DFT results

| compound | space group | case | functional | remark | result | experiment |
|---|---|---|---|---|---|---|
| NbBrCl | P3m1, No. 156 | on the lattice of VBrCl | r2SCAN+D3(BJ) | doubtful: a missing or small moment may come from starting with too little spin, or none | softest optical mode frequency at q = 0 (negative if unstable) 165.7 1/cm | - |
| corrosive sublimate (HgCl2) | P3m1, No. 156 | - | r2SCAN+rVV10 | - | heat of formation -0.82 eV per atom | HgCl2 (Pnma): formation enthalpy -224.3 kJ/mol (298.15 K) |
| TiNiGe | P-6m2, No. 187 | - | PBEsol | - | B_0 170 GPa | - |
| HfZrRu2Sb2 | P-4m2, No. 115 | +2.4% uniaxial strain along [110] | r2SCAN | - | softest optical mode frequency at q = 0 (negative if unstable) 83.06 1/cm | - |
| SiGe | Pmma, No. 51 | at 2 GPa | PBEsol on HSE06 bands + SOC | doubtful | μ_n (directional avg., T = 300 K) 686.1 cm²/(V s); hole mobility at room temperature averaged over x, y and z 2730 cm²/(V s) | - |
| K2GeH6 | Fm-3m, No. 225 | - | r2SCAN0 | - | calculated band gap 2.89 eV | - |
| V3Al | Pm-3n, No. 223 | +1.5% uniaxial strain along [110] | PBEsol | - | mass density 5.555 g/cc; average nearest-neighbor distance 2.378 Å; distance from vanadium to the closest atom in its first coordination shell 2.272 Å; longest V–X distance (X = first-shell neighbor) 2.969 Å; mean lateral strain ε_lat -0.637 % | - |
| SnPtS3Se | Cm | - | r2SCAN+rVV10 | - | m_e* 0.46 m_0 | - |